First-principles data

compound, space group, system, functional, remark, result
"Gd-doped, O-deficient tetragonal HfO2 (P42/nmc) with Gd on 6.25% of cation sites and compensating vacancies on 1.56% of O sites", -, "film constrained in plane to the (001) net of the polar phase, biaxially strained by +2%, own lowest-energy orientation, alloy modeled by one Hf30Gd2O63 SQS", r2SCAN+rVV10, "this method missed its lab check; the tetragonal cell is distorted, and is tetragonal only on average", energy relative to the polar Pca21 film 18.1 meV per formula unit
stepped Ni(100) surface with a single Al adatom at a close-packed step, -, -, transition-state theory on r2SCAN+rVV10 with RPBE's prefactor, this method missed its lab check on barriers, rate per path of descending the step by a hop (25 °C) 0.00014 s⁻¹; rate per path of descending the step by a hop (100 °C) 0.31 s⁻¹; rate per path of descending the step by a hop (250 °C) 2200 s⁻¹; rate per path of descending the step by a hop (400 °C) 290000 s⁻¹
monoclinic HfO2, P21/c, "interstitial H next to interstitial O, net spin 1 μB at charge +2 and 0 μB at charge +1, in a metastable form at charge +2", DD-r2SCAN, the pair isn't bound at some charges; one charge is only metastable; such values missed their lab check, "relaxation energy (charge +2, from the geometry of charge +1) 0.72 eV; Huang Rhys factor (charge +2, from the geometry of charge +1) 21; effective phonon energy (charge +2, along the +2/+1 configuration coordinate) 26 meV; relaxation energy (charge +1, from the geometry of charge +2) 1.34 eV; Huang Rhys factor (charge +1, from the geometry of charge +2) 41; effective phonon energy (charge +1, along the +2/+1 configuration coordinate) 29 meV"
B diffusion along the Σ9 (114)[1-10] symmetric tilt grain boundary in bcc Mo, -, -, r²SCAN, this method missed its lab check, migration barrier of the interstitial B (along [1-10]) 1.91 eV; migration barrier of the interstitial B (along [22-1]) 3.57 eV
transition state of the gas-phase protolysis Al(CH3CH(CH3)O)(CH3)Cl + HCl → Al(CH3CH(CH3)O)Cl2 + CH4, -, singlet PES, ωB97X-D3(BJ), -, Al-C distance (breaking bond) 2.01 Å; Al-C Mayer bond order (breaking bond) 0.87; H-Cl distance (breaking bond) 1.44 Å; H-Cl Mayer bond order (breaking bond) 0.60; Al-Cl distance (forming bond) 2.40 Å; Al-Cl Mayer bond order (forming bond) 0.54
monoclinic ZrO2, P21/c, "Cl on O's site next to Ga on Zr's site, charge +1, spin 1/2, on the O site with 3 Zr at a mean 2.09 Å, about C1 symmetry, nucleus: O with 3 Zr at 2.10 to 2.18 Å and 1 O at 2.26 Å, 2.26 Å from the atom with the most spin", r2SCAN on HSE06 geometries, this charge is never the stable one, quadrupole coupling eQVzz/h of ¹⁷O -4.69 MHz; net spin on the atom (in its Voronoi cell) 0.317 electrons
CoAl, Pm-3m, "free-standing 1.74 nm diameter [110] nanowire, 84 atoms per repeat, as Al42Co42, 300 K, current along the wire", RPBE on rescaled PBEsol geometries, not checked against measurements, ballistic conductance 9.76 G₀; ballistic conductance per cross-sectional area 0.309 ×10¹⁵ S/m²; ratio to the bulk's ballistic conductance per area 0.737; ratio to the bulk's conductivity (at the same constant relaxation time) 0.280; share of the ballistic conductance in the majority spin channel 48 %
H3PO4-induced Nb–N bond rupture in the oxidized niobium nitride surface model NbO(OH)2-NHNbO(OH)2 under aqueous conditions, -, "3 additional explicit waters, etchant concentration 1 mol/L, via initial coordination of the entering group to the metal", LC-ωPBE-D3(BJ)/SMD//B3LYP-D4, "this method missed its lab check; the metal has fewer neighbors than in many solids, so may react far more easily than its film; the metal may hold too few waters; ωB97M-V's barriers on metals are below measured ones; forms with a further bridge, which can be much lower, were left out", "Gibbs energy barrier at 25 °C (largest rise from the reactants or any minimum reached first) 36.1 kJ/mol; log10 of the Eyring rate per bond in s⁻¹ (25 °C, 1 mol/L of etchant) 6.5"
"(100)-oriented Si0.5Ge0.5 (2×1 reconstruction, starting termination of one H per dimer atom, subsequent HF uptake of 2.4 nm⁻²)", -, "recoil ejection of SiH2 from the surface, single trajectory, recoil energy 5.216 eV, whole SiH2 group kicked along the outward surface normal, 2 Si–Ge bonds to the surface, group's Si atom 2.95 Å below the topmost atom, 1.22 nm² cell, 0 K", r2SCAN molecular dynamics, -, force pulling the SiH2 back (at 10.3 fs) 3.01 eV/Å; force pulling the SiH2 back (at 20.8 fs) 3.34 eV/Å; force pulling the SiH2 back (at 34.3 fs) 2.12 eV/Å; force pulling the SiH2 back (at 55.3 fs) 0.64 eV/Å; force pulling the SiH2 back (at 83.8 fs) 0.13 eV/Å; force pulling the SiH2 back (at 115.3 fs) -0.06 eV/Å
2H-Se2W, P6_3/mmc, "Cl-for-Se substitution next to a N-for-Se substitution (ClSe–NSe), C_3v-symmetric center with charge 0, 2H host at measured lattice parameters", r²SCAN, -, mean distance from N to 3 W neighbours (for the defect's N) 1.995 Å; mean distance from Cl to 3 W neighbours (for the defect's Cl) 2.545 Å; net spin moment 0 μB
atomic S on the Co/Si-terminated CoSi2(110) surface, -, "1.2 S atoms/nm², most stable site", BEEF-vdW on rescaled rev-vdW-DF2 geometries, the same calculation in rev-vdW-DF2 missed its lab check on pure metals, "adsorption energy (S taken from gaseous H2S minus H2, negative if exothermic) -1.16 eV"
2H-MoTe2, -, Ge-for-Mo substitution (GeMo), r2SCAN+rVV10, -, "distance from the Ge atom to its nearest neighbour, Te (charge -2) 2.69 Å; displacement of the Ge atom from the lattice site (charge -2) 0.87 Å"
a-SiO2 (4.1 OH/nm²), -, "band of the Si-O stretch of OH bonded to Si (mixed with the bend of OH bonded to Si; motion of the slab's own bonds; the lower in wavenumber of 2 such; one mode per cell) at the reacting site after the step O-H* + O-Ru(EtCp)* → (O)2Ru* + EtCpH (earlier: Ru(EtCp)(dmpd) binds at O-H and loses dmpd as Hdmpd; dmpd = 2,4-dimethylpentadienyl), supercell cross-section 1.5 nm²", GGA-PBEsol, "not checked against measurements; one small patch, and a learned potential made the glass; the product may have lower forms", "infrared intensity (per cell, field normal to the surface) 15 km/mol"
amorphous In-Ga-Zn oxide (In:Ga:Zn = 3:2:1), -, "Ga atom (neighbours O at 1.80, 1.81, 1.91 and 2.08 Å; nearest metal Ga at 3.08 Å; 2.22 Å from the defect) at an O vacancy (charge +2; the missing O was bonded to 1 In, 1 Ga and 1 Zn; nearest metals Ga at 2.2 Å, In at 2.5 Å, Zn at 2.6 Å, In at 3.1 Å and Ga at 3.5 Å)", LAK on r2SCAN geometries, such values missed their lab check; a learned potential made the glass, quadrupole coupling C_Q of ⁷¹Ga 38.3 MHz; field-gradient asymmetry η 0.80
pristine Ir(111), -, "ordered monolayer of the carboxylic acid C7HF5O2 (R-COOH → RCOO* + ½ H2, R = pentafluorophenyl), surface density 3.14 molecules per nm², 2 in each cell", rev-vdW-DF2, -, mean number of bonds to the surface 2 per molecule; mean bond length from the molecule's O to the surface's Ir 2.10 Å
ZnO (P63mc) with P on 6.25% of the Zn sites (2.6×10²¹ cm⁻³), -, "periodic array of neutral dopants, at the undoped r2SCAN lattice, site symmetry m, no spin-orbit coupling", r²SCAN, not checked against measurements, Fermi level above the conduction band edge (undoped host with as many electrons in jellium) 1.785 eV
otherwise clean AlN(10-10), -, "reaction NH2* + H* → NH* + H2(g) (elimination from an adsorbed fragment; the group's H leaves with the other site's H) at two bonded surface atoms (Al-NH2 and N-H), 1.23 nm² cell", rev-vdW-DF2//r2SCAN+rVV10, not checked against measurements; the initial surface has a lower form; the surface rearranged as it relaxed, "reaction energy (to the separated products, at the best site found) 3.66 eV"
individual N atom on an uncovered InP(110) substrate, -, -, rev-vdW-DF2, "the same calculation in r2SCAN+rVV10 missed its lab check on barriers; a lower site may have been missed; the adatom is metastable, as it's lower once it enters or rearranges the surface; it may sink or react before it hops", hopping diffusion barrier in the easiest direction 1.129 eV; hopping diffusion barrier in the second easiest direction 2.362 eV
"Pca2₁ HfO2 with 3.12% Sr on cation sites, compensated by vacancies on 1.56% of O sites", -, "film constrained in plane to the (001) net of the polar phase, biaxially strained by +2%, own lowest-energy orientation, alloy modeled by one Hf31SrO63 SQS", r²SCAN, not checked against measurements, energy relative to the polar Pca21 film -15.9 meV per formula unit
Si(100)-(2×1) slab with one NH2 at the same end of every dimer in a row and one H at the opposite end, -, "F atom (bonded to Cl; accepting an H bond from N; one of 3 alike) of intact adsorbed ClF3, adsorption density 0.85 nm⁻²", r2SCAN+rVV10, "at best metastable, as a reacted form is lower", bond length F-Cl 1.83 Å; hydrogen-bond length from H to its acceptor (accepted from N) 2.13 Å; height above the adsorbate-free surface's top heavy atom 0.0 Å
amorphous In-Ga-Zn oxide (In:Ga:Zn = 3:1:1), -, "O atom (bonded to 3 In; 1.72 Å from the defect) at interstitial H (charge +1; as a hydroxyl; nearest metals In at 2.3 Å, In at 2.6 Å, In at 2.7 Å, In at 2.9 Å and In at 3.3 Å)", LAK on r2SCAN geometries, such values missed their lab check; a learned potential made the glass; includes a lasting rearrangement of the glass, quadrupole coupling C_Q of ¹⁷O 3.73 MHz
"SiF3-CH2F cluster (modelling a low-k film, as deposited or after a plasma) undergoing Si-C bond cleavage by HF2⁻ in water", -, "extra explicit waters: 3, etchant: 1 M, mechanism: associative", B3LYP-D4/C-PCM, this method missed its lab check, Gibbs energy rise at 25 °C (between the two points that set ωB97M-V's barrier) 111.9 kJ/mol
"slab model of the orthorhombic Pca21 Hf0.5Zr0.5O2 (100) surface (free-standing, 6 cation layers)", -, "polarization along c, Hf and Zr in alternating planes, 1×2 cell, clean surfaces, 2 Sc substituting for Hf and 1 O vacancy per 51 Å² cell, dopants in the central layers", r2SCAN+rVV10, not checked against measurements; the doped film is only metastable, mean effective coordination number of Sc 5.85; mean bond length of Sc 2.104 Å; mean Bader charge of Sc 2.10 e; shortest distance from Sc to Sc 4.87 Å; shortest distance from Sc to O vacancy 2.23 Å; mean change in the bond vectors far from the dopants 0.13 Å
near-interfacial B atom occupying one C site in a stack of SiO2 on the polar planes of 4H-SiC, -, "1.3 Å into the 4H-SiC from interface 1, the Si face, (0001), of 4H-SiC against SiO2, at a site bonded to 4 Si, Fermi level at the VBM of 4H-SiC, against α-rhombohedral B and graphite", r²SCAN, one site in one model; includes a wider rearrangement of the stack; not checked against measurements, formation energy (charge +1) 3.79 eV
trigonal CW2, P-31m, "Fe-for-C substitution (FeC), lowest-energy inequivalent site, rich limits bounded by the elemental phases or spontaneous vacancy formation, competing compounds not considered", optB86b-vdW on r2SCAN geometries, not checked against measurements, "solution energy (W-rich, Fe from bulk Fe) 3.19 eV; solution energy (C-rich, Fe from bulk Fe) 3.34 eV"
WO3, P21/c, Bi on W's site, r²SCAN, -, "distance from the Bi atom to its nearest neighbour, O (charge +3) 2.04 Å; displacement of the Bi atom from the lattice site (charge +3) 0.43 Å; distance from the Bi atom to its nearest neighbour, O (charge -1) 2.02 Å; displacement of the Bi atom from the lattice site (charge -1) 0.05 Å; distance from the Bi atom to its nearest neighbour, O (charge -3) 2.17 Å; displacement of the Bi atom from the lattice site (charge -3) 0.07 Å"
"amorphous multicomponent oxide with In, Ga and Zn cations in a mole ratio of 1:1:4", -, "Zn atom (bonded to 4 O; to 5 O without the defect; 3.74 Å from the defect) at an O vacancy (charge +2; the missing O was bonded to 1 Ga and 2 Zn; nearest metals Zn at 2.1 Å, Zn at 2.3 Å, Ga at 2.9 Å, Zn at 3.1 Å and Zn at 3.2 Å)", LAK on r2SCAN geometries, "such values missed their lab check; a learned potential made the glass; the sign means little, as η is near 1", quadrupole coupling C_Q of ⁶⁷Zn 22.0 MHz
HfO4Zr, Pc, "C-for-O substitution next to a C-for-O substitution (CO–CO), polar orthorhombic phase, Hf and Zr in alternate (001) planes, charge +4, at a 4-fold site of O, C1 symmetry, local vibrational mode: the 2nd highest of 4", PBEsol at r2SCAN's lattice, "its lab check passed, but had no case like this; the structure may be metastable in r2SCAN", harmonic wavenumber 1098 cm-1
hydrogen–oxygen-vacancy complex in the vicinity of the Si(001)–SiO2 interface, -, at a depth of 0.3 Å in the Si from interface 1, HSE, one site in one model; not checked against measurements, binding energy (positive if bound) relative to a free H atom (charge +1 before and after) 4.69 eV; binding energy (positive if bound) relative to a free H atom (Fermi level at the VBM of Si) 1.90 eV; binding energy (positive if bound) relative to a free H atom (Fermi level at mid-gap of Si) 1.34 eV; binding energy (positive if bound) relative to a free H atom (Fermi level at the CBM of Si) 1.34 eV
bare In0.5Ga0.5As(110), -, "etch step *AsH + HF(g) → F (on 1 In) + *AsH-H (HF splitting its H-F bond; once the site has reacted with 1 HF), 1.46 nm² cell", HSE06-D3(BJ)//r2SCAN+rVV10, "its k-points omit Γ, so the gap may be too wide; the alloy is an ordered stand-in", "calculated gap of the thin slab with its surface states (before the step) 2.02 eV; highest occupied level of the slab (before the step, relative to vacuum) -5.78 eV; lowest unoccupied level of the slab (before the step, relative to vacuum) -3.77 eV; calculated gap of the thin slab with its surface states (with the products adsorbed) 2.01 eV"
RuTi, Pm-3m, "Zr migration by the vacancy mechanism, on Ti's site, paired with a vacancy of Ti", r²SCAN, not checked against measurements; an upper bound; activation energies built on it missed their lab check, migration barrier (in all three dimensions) 2.64 eV; top of the highest hop in which the guest moves (above the lowest guest-vacancy pair) 2.47 eV
zincite (OZn), -, "N-for-O substitution next to a N-for-O substitution (NO–NO), charge -1, Cs symmetry, local vibrational mode: the 3rd highest of 3", RPBE at r2SCAN's lattice, "its lab check passed, but had no case like this; may lie within the host's longitudinal optical band", harmonic wavenumber 603 cm-1